Simulation summary

Experiment gives WTe2 (Pmn21) a Young's modulus of 149.1 GPa (monolayer). Calculations on 2H-WTe2 (P63/mmc) with rev-vdW-DF2 yield a shear modulus (Hill average) of 32.57 GPa, a Young's modulus (Hill average) of 77.10 GPa, an elastic constant C11 of 131.7 GPa, an elastic constant C12 of 26.29 GPa and an elastic constant C13 of 12.18 GPa.
Experimentally, Se (hexagonal, P3121) at ambient pressure has a band gap of 1.77 eV. Calculations on Se (P3₁21) (external pressure of 1.5 GPa) with HSE06 yield a calculated band gap of 0.87 eV.
Calculations on TiMoN₂ (P-3m1) with PBE yield a density of states within about 0.4 eV of the Fermi level of 0.499 states/eV per atom, a spin polarisation near the Fermi level of -1.47 %, a largest spin moment on one atom of 0.286 μB and an energy relative to the P63/mmc order of 6.066 meV/atom.
Calculations on KCdCl₃ (Pm-3m) with WC yield a calculated band gap of 1.71 eV.